Within PBEsol+DMFT, Ni4Cu3 in R3, #146 is found to have a long-time d-shell moment in the paramagnet (maximum over sites) of 0.278 Bohr magnetons, a largest unscreened (instantaneous) d-shell local moment of 1.008 Bohr magnetons and a m*/m_band of 2.131.
In2CuO4 in I4/mmm, #139 was studied in PBEsol+DMFT, where its long-time d-shell moment in the paramagnet (maximum over sites) equals 0.469 Bohr magnetons, its largest unscreened (instantaneous) d-shell local moment equals 0.891 Bohr magnetons and its m*/m_band equals 3.720.
Within PBEsol+DMFT, BaRh2Zn3 in P6/mmm, #191 is found to have a long-time d-shell moment in the paramagnet (maximum over sites) of 0.022 Bohr magnetons, a largest unscreened (instantaneous) d-shell local moment of 0.962 Bohr magnetons and a m*/m_band of 1.061.
Within PBEsol+DMFT, L12-ordered CrPt3 (+2.25% biaxial strain parallel to (110)) is found to have a long-time d-shell moment in the paramagnet (maximum over sites) of 3.673 Bohr magnetons and a largest unscreened (instantaneous) d-shell local moment of 3.884 Bohr magnetons.
Within PBEsol+DMFT, VNbCSn in P-6m2, #187 is found to have a long-time d-shell moment in the paramagnet (maximum over sites) of 0.241 Bohr magnetons, a largest unscreened (instantaneous) d-shell local moment of 1.839 Bohr magnetons and a m*/m_band of 1.210.
ZrV2B2 in I4/mmm, #139 was studied in PBEsol+DMFT, where its long-time d-shell moment in the paramagnet (maximum over sites) equals 0.116 Bohr magnetons, its largest unscreened (instantaneous) d-shell local moment equals 1.797 Bohr magnetons and its m*/m_band equals 1.180.
Ni5Ag in Cmmm (on the lattice of Ni5In) was studied in PBEsol+DMFT, where its long-time d-shell moment in the paramagnet (maximum over sites) equals 0.452 Bohr magnetons, its largest unscreened (instantaneous) d-shell local moment equals 1.035 Bohr magnetons and its m*/m_band equals 2.712.
Within PBEsol+DMFT, ZrTiAu in Imma (on the lattice of ZrTiIr) is found to have a long-time d-shell moment in the paramagnet (maximum over sites) of 0.239 Bohr magnetons, a largest unscreened (instantaneous) d-shell local moment of 1.657 Bohr magnetons and a m*/m_band of 1.117.
Mn2FeCoNi8 in Fmmm, #69 was studied in PBEsol+DMFT (remark: not the ground state), where its long-time d-shell moment in the paramagnet (maximum over sites) equals 3.347 Bohr magnetons and its largest unscreened (instantaneous) d-shell local moment equals 3.551 Bohr magnetons.
Within PBEsol+DMFT, Mg2RuGa in Imm2, #44 is found to have a long-time d-shell moment in the paramagnet (maximum over sites) of 0.065 Bohr magnetons, a largest unscreened (instantaneous) d-shell local moment of 1.358 Bohr magnetons and a m*/m_band of 1.139.
HfTiIr4Zn2 in P4/mmm, #123 was studied in PBEsol+DMFT, where its long-time d-shell moment in the paramagnet (maximum over sites) equals 0.019 Bohr magnetons, its largest unscreened (instantaneous) d-shell local moment equals 1.522 Bohr magnetons and its m*/m_band equals 1.015.
Within PBEsol+DMFT, Y2PdAg in P4/mmm is found to have a long-time d-shell moment in the paramagnet (maximum over sites) of 0.010 Bohr magnetons, a largest unscreened (instantaneous) d-shell local moment of 0.747 Bohr magnetons and a m*/m_band of 1.004.
TiAu2Zn in P4/mmm, #123 was studied in PBEsol+DMFT, where its long-time d-shell moment in the paramagnet (maximum over sites) equals 0.490 Bohr magnetons, its largest unscreened (instantaneous) d-shell local moment equals 1.708 Bohr magnetons and its m*/m_band equals 1.393.
layered LiMoO2 in R-3m (at 2 GPa) was studied in PBEsol+DMFT, where its long-time d-shell moment in the paramagnet (maximum over sites) equals 0.127 Bohr magnetons, its largest unscreened (instantaneous) d-shell local moment equals 1.620 Bohr magnetons and its m*/m_band equals 1.154.
Within PBEsol+DMFT, VPbO2 in R-3m, #166 (+3% uniaxial strain parallel to [1-100]) is found to have a long-time d-shell moment in the paramagnet (maximum over sites) of 1.952 Bohr magnetons and a largest unscreened (instantaneous) d-shell local moment of 2.169 Bohr magnetons.
Within PBEsol+DMFT, Cs2MoOBr5 in I4mm, #107 (+1.5% biaxial strain parallel to (001)) is found to have a long-time d-shell moment in the paramagnet (maximum over sites) of 0.938 Bohr magnetons and a largest unscreened (instantaneous) d-shell local moment of 1.763 Bohr magnetons.
Within PBEsol+DMFT, CrB-type NbB (+3% biaxial strain parallel to (010)) is found to have a long-time d-shell moment in the paramagnet (maximum over sites) of 0.057 Bohr magnetons, a largest unscreened (instantaneous) d-shell local moment of 1.685 Bohr magnetons and a m*/m_band of 1.072.
Within PBEsol+DMFT, PdNi2Al in P4/mmm, #123 (-1.5% uniaxial strain parallel to [001]) is found to have a long-time d-shell moment in the paramagnet (maximum over sites) of 0.225 Bohr magnetons, a largest unscreened (instantaneous) d-shell local moment of 1.006 Bohr magnetons and a m*/m_band of 1.836.
LaRuCuB2 in I-4m2, #119 was studied in PBEsol+DMFT, where its long-time d-shell moment in the paramagnet (maximum over sites) equals 0.079 Bohr magnetons, its largest unscreened (instantaneous) d-shell local moment equals 1.490 Bohr magnetons and its m*/m_band equals 1.029.
Sr2K2NiO2Te2 in I4/mmm, #139 was studied in PBEsol+DMFT (remark: not the ground state), where its long-time d-shell moment in the paramagnet (maximum over sites) equals 1.893 Bohr magnetons and its largest unscreened (instantaneous) d-shell local moment equals 1.924 Bohr magnetons.
Within PBEsol+DMFT, V4WAl in P4/mmm, #123 is found to have a long-time d-shell moment in the paramagnet (maximum over sites) of 0.292 Bohr magnetons, a largest unscreened (instantaneous) d-shell local moment of 1.950 Bohr magnetons and a m*/m_band of 1.250.
Within PBEsol+DMFT, W2IrRu in Cmmm, #65 is found to have a long-time d-shell moment in the paramagnet (maximum over sites) of 0.102 Bohr magnetons, a largest unscreened (instantaneous) d-shell local moment of 1.527 Bohr magnetons and a m*/m_band of 1.061.
Within PBEsol+DMFT, TiZrS3Se in Cm is found to have a long-time d-shell moment in the paramagnet (maximum over sites) of 0.000 Bohr magnetons and a largest unscreened (instantaneous) d-shell local moment of 1.442 Bohr magnetons.
1T-VS2 in P-3m1 (+1.12% shear strain between [11-20] and [0001]) was studied in PBEsol+DMFT, where its long-time d-shell moment in the paramagnet (maximum over sites) equals 0.454 Bohr magnetons, its largest unscreened (instantaneous) d-shell local moment equals 1.835 Bohr magnetons and its m*/m_band equals 1.441.
Within PBEsol+DMFT, Co2RuSi2 in Fmmm is found to have a long-time d-shell moment in the paramagnet (maximum over sites) of 0.355 Bohr magnetons, a largest unscreened (instantaneous) d-shell local moment of 1.528 Bohr magnetons and a m*/m_band of 1.434.
Ti2AgAl3 in P2/m, #10 was studied in PBEsol+DMFT, where its long-time d-shell moment in the paramagnet (maximum over sites) equals 0.189 Bohr magnetons, its largest unscreened (instantaneous) d-shell local moment equals 1.664 Bohr magnetons and its m*/m_band equals 1.194.
Mg2NiO3 in Immm, #71 (-1.5% uniaxial strain parallel to [100]) was studied in PBEsol+DMFT, where its long-time d-shell moment in the paramagnet (maximum over sites) equals 1.881 Bohr magnetons and its largest unscreened (instantaneous) d-shell local moment equals 1.910 Bohr magnetons.
Within PBEsol+DMFT, Zr4PdLi in P4/mmm, #123 is found to have a long-time d-shell moment in the paramagnet (maximum over sites) of 0.012 Bohr magnetons, a largest unscreened (instantaneous) d-shell local moment of 0.782 Bohr magnetons and a m*/m_band of 1.004.
ZrNbAl in P63/mmc, #194 was studied in PBEsol+DMFT, where its long-time d-shell moment in the paramagnet (maximum over sites) equals 0.072 Bohr magnetons, its largest unscreened (instantaneous) d-shell local moment equals 1.717 Bohr magnetons and its m*/m_band equals 1.085.
VWP2 in P-3m1 was studied in PBEsol+DMFT, where its long-time d-shell moment in the paramagnet (maximum over sites) equals 0.157 Bohr magnetons, its largest unscreened (instantaneous) d-shell local moment equals 1.845 Bohr magnetons and its m*/m_band equals 1.164.
TaVSi2P2 in P4mm was studied in PBEsol+DMFT, where its long-time d-shell moment in the paramagnet (maximum over sites) equals 0.107 Bohr magnetons, its largest unscreened (instantaneous) d-shell local moment equals 1.782 Bohr magnetons and its m*/m_band equals 1.096.
Within PBEsol+DMFT, FeCo2In4 in I4/mmm, #139 is found to have a long-time d-shell moment in the paramagnet (maximum over sites) of 1.160 Bohr magnetons, a largest unscreened (instantaneous) d-shell local moment of 2.064 Bohr magnetons and a m*/m_band of 2.031.